| crystal | space group | case | functional | remark | ΔE_sub [eV] |
|---|---|---|---|---|---|
| InGa2AsSb2 | P3m1 | Si-on-Ga substitution (site 2 of 4), 1 in 12 | r2SCAN | doubtful | 1.33 |
| La2Pt3AgSn4 | P-4m2 | Bi-on-Sn substitution (site 2 of 3), 1 in 16 | optB88-vdW | doubtful: it includes the strain energy of another functional's geometry | 0.81 |
| MgNb2Ir2 | P4/mbm | Hf substituting for Nb, 1 in 12 | PBEsol | - | -0.55 |
| Ti2TaB6 | P6/mmm | Ga-on-B substitution, 1 in 18 | r2SCAN | - | 3.88 |
| MgPt5P | P4/mmm | Pb-on-Mg substitution, 1 in 4 | SOGGA | - | 2.07 |
| HfTi2In | P4/mmm | Zn substituting for In, 1 in 8 | r2SCAN | - | 0.38 |
| TiRh3 | Pm-3m | Pd-on-Rh substitution, 1 in 24 | HSE06 | - | 0.12 |
| Al4As3Sb | Amm2 | Sn-on-Sb substitution, 1 in 4 | HSE06 | doubtful: it includes the strain energy of another functional's geometry | 1.57 |
| Cd3Se2Te | Imm2 | Bi-on-Se substitution, 1 in 10 | LDA | doubtful: it includes the strain energy of another functional's geometry | 2.27 |
| InGa5Al2As8 | R3m | Si-on-Al substitution (site 1 of 2), 1 in 6 | LDA | doubtful: it includes the strain energy of another functional's geometry | 1.72 |
| delafossite CuAlO2 | R-3m | W-on-Al substitution, 1 in 13 | r2SCAN+D3(BJ)-ATM | - | 6.32 |
| Ba2SrGa | P4/mmm | K-on-Ba substitution, 1 in 16 | r2SCAN | - | 0.82 |
| YB6 | Pm-3m | Pb substituting for Y, 1 in 8 | PBEsol | - | 4.13 |
| Pb3CdSSe3 | P1 | Ga substituting for Cd, 1 in 4 | HSE06 | doubtful: it includes the strain energy of another functional's geometry | 0.91 |
| Ga4Al2N5P | R3 | C-on-N substitution (site 3 of 3), 1 in 10 | PBEsol | - | 3.26 |
| TaTi3Si2Ge2 | Pmm2 | Zr-on-Ta substitution, 1 in 4 | PET-OMAD-S (machine-learned potential) | - | -0.69 |
| PtAg3 | Pm-3m | Zn-on-Ag substitution, 1 in 24 | OFR2 | doubtful: it includes the strain energy of another functional's geometry | -0.77 |
| B1 CdSe | - | I-on-Se substitution, 1 in 16 | HSE06 | - | 0.27 |
| hexagonal Ti3Sn | - | Ge-on-Sn substitution, 1 in 6 | r2SCAN | - | -0.30 |
| CaRu2As2 | I4/mmm | Ge substituting for As, 1 in 10 | PBEsol | - | 0.12 |
| Chevrel-phase Mo3Te4 | - | Hf-on-Mo substitution, 1 in 12 | LDA | doubtful: it includes the strain energy of another functional's geometry | -0.25 |
| In3Ga3N5As | Cm | O-on-N substitution (site 4 of 5), 1 in 15 | r2SCAN+D4 | doubtful | -2.28 |
| K5PdO2Br | P4/mmm | Sr-on-K substitution (10-fold site), 1 in 20 | r2SCAN | - | -0.46 |
| rhombohedral Bi2Se3 | R-3m | Ir-on-Bi substitution, 1 in 14 | PET-OMAD-S (machine-learned potential) | doubtful: it includes the strain energy of another functional's geometry | 1.14 |